Simulation summary

Task: estimate the hybrid DFT (HSE06) result for the Ca₄Sb₂N(100) surface in I4/mmm (t_film = 4.7 Å) (remark: doubtful: it includes the strain energy of another functional's geometry).
Answer: E_surf 0.69 J m⁻²

Task: estimate the DFT (PBEsol) result for the (110) surface of HfNbMnCo in F-43m (8.7 Å film).
Answer: E_surf 2.35 J m⁻²

Q: What does DFT (r2SCAN) give for the CdSeO₄(100) surface in Pmn2₁ (t_film = 9.9 Å)?
A: The E_surf is 0.45 J m⁻².

Q: What does r²SCAN+D3(BJ) give for the Zr₄NbPd₃(110) surface in P4/mmm (t_film = 7.2 Å)?
A: The E_surf is 2.07 J m⁻².

Task: estimate the optB88-vdW result for the Hf₃MoRu₂(110) surface in P4/mmm (t_film = 11.4 Å) (remark: doubtful: it includes the strain energy of another functional's geometry).
Answer: E_surf 2.54 J m⁻²

Task: estimate the PET-MAD-S 1.6 (machine-learned potential) result for the (010) surface of Cs2SrSn2Se4 in C2/m (8.5 Å film) (remark: doubtful: the cells may differ in a second way, such as a distortion that only some of them made, so their differences needn't come from the stated change).
Answer: E_surf 0.29 J m⁻²

Task: estimate the N12 result for the CdAlSbS(112̄0) surface in R3m (t_film = 10.6 Å) (remark: doubtful: it includes the strain energy of another functional's geometry).
Answer: E_surf 0.37 J m⁻²

Q: What does DFT (PBEsol) give for the LaPd₂GeSb(110) surface in P4/nmm (t_film = 6.7 Å)?
A: The E_surf is 1.24 J m⁻².

Task: estimate the hybrid DFT (HSE06) result for the Sc₆FeZn₅(001) surface in Immm (t_film = 13.7 Å) (remark: doubtful: it includes the strain energy of another functional's geometry).
Answer: E_surf 1.42 J m⁻²

Task: estimate the HISS result for the Sc₄PdCu₂Ga(101̄0) surface in R3̄m (t_film = 4.0 Å) (remark: doubtful: it includes the strain energy of another functional's geometry).
Answer: E_surf 1.55 J m⁻²

Task: estimate the r²SCAN+SOC result for the Pd₈AgZn₂(100) surface in C2/m (t_film = 13.1 Å) (remark: doubtful: it includes the strain energy of another functional's geometry).
Answer: E_surf 1.69 J m⁻²

Task: estimate the MACE-MPA-0 (machine-learned potential) result for the (10-10) surface of ScIn2N3 in P-3m1 (11.3 Å film).
Answer: E_surf 1.56 J m⁻²

Task: estimate the LAK result for the Sc₂BiSbO₈(100) surface in Cmmm (t_film = 10.0 Å) (remark: doubtful: it includes the strain energy of another functional's geometry).
Answer: E_surf 1.80 J m⁻²

Q: What does DFT (PBEsol) give for the (10-11) surface of Ti3Al in P63/mmc (10.1 Å film)?
A: The E_surf is 2.28 J m⁻².

Q: What does SCAN+rVV10 give for the ZrRuRhGa(110) surface in F4̄3m (t_film = 6.6 Å) (remark: doubtful: it includes the strain energy of another functional's geometry)?
A: The E_surf is 2.42 J m⁻².

Q: What does DFT (r2SCAN) give for the MgPb₃SnS₅(112̄0) surface in R3m (t_film = 6.1 Å)?
A: The E_surf is 0.49 J m⁻².

Q: What does hybrid DFT (HSE06) give for the (001) surface of Ta2TiO6 in P42/mnm (13.3 Å film) (remark: doubtful: it includes the strain energy of another functional's geometry)?
A: The E_surf is 1.44 J m⁻².

Task: estimate the HISS result for the WSi₂C₃(010) surface in Imm2 (t_film = 4.8 Å) (remark: doubtful: it includes the strain energy of another functional's geometry).
Answer: E_surf 1.54 J m⁻²

Task: estimate the PET-OMat-S+D3(BJ) (machine-learned potential) result for the Rb₃RhH₆(110) surface in Fm3̄m (t_film = 9.1 Å).
Answer: E_surf 0.45 J m⁻²

Task: estimate the DFT (r2SCAN) result for the In₃Se₂(101̄1) surface in R3̄m (t_film = 3.5 Å).
Answer: E_surf 0.47 J m⁻²

Task: estimate the PET-OMat-S (machine-learned potential) result for the (100) surface of CrP in I41md (9.0 Å film).
Answer: E_surf 2.28 J m⁻²

Q: What does DFT (PBEsol) give for the (11-20) surface of Pd5AgSn3 in P63/mcm (7.9 Å film)?
A: The E_surf is 1.29 J m⁻².

Task: estimate the HISS result for the (11-20) surface of Cd2HgSSe2 in P3m1 (8.5 Å film) (remark: doubtful: it includes the strain energy of another functional's geometry).
Answer: E_surf 0.31 J m⁻²

Task: estimate the DFT (r2SCAN) result for the KAsF₆(001) surface in C2/m (t_film = 4.2 Å).
Answer: E_surf 0.07 J m⁻²

Task: estimate the MACE-MPA-0 (machine-learned potential) result for the Ti₄Mo(010) surface in P2₁/m (t_film = 4.4 Å).
Answer: E_surf 1.61 J m⁻²

Q: What does r²SCAN+rVV10 give for the MgMnCu₂S₄(100) surface in I4̄2m (t_film = 13.3 Å) (remark: doubtful: it includes the strain energy of another functional's geometry)?
A: The E_surf is 0.90 J m⁻².

Task: estimate the SevenNet-l3i5 (machine-learned potential) result for the MgTiAu₄(110) surface in P4/mmm (t_film = 7.2 Å).
Answer: E_surf 0.60 J m⁻²

Task: estimate the DFT (PBEsol) result for the (010) surface of CaZr5N6 in C2/m (9.7 Å film).
Answer: E_surf 3.26 J m⁻²

Task: estimate the HSE12s result for the In₄SnTe₅(110) surface in I4/mmm (t_film = 12.4 Å) (remark: doubtful: it includes the strain energy of another functional's geometry).
Answer: E_surf 0.17 J m⁻²

Task: estimate the PBEsol+D3(BJ) result for the Cd₃Hg₂SeTe₄(112̄0) surface in R3m (t_film = 9.1 Å) (remark: doubtful: it includes the strain energy of another functional's geometry).
Answer: E_surf 0.46 J m⁻²

Q: What does r²SCAN+rVV10 give for the tetragonal FeSi₂(001) surface (t_film = 15.3 Å)?
A: The E_surf is 2.53 J m⁻².

Task: estimate the MACE-MPA-0 (machine-learned potential) result for the (11-20) surface of NbPtCu in P-6m2 (4.3 Å film).
Answer: E_surf 1.69 J m⁻²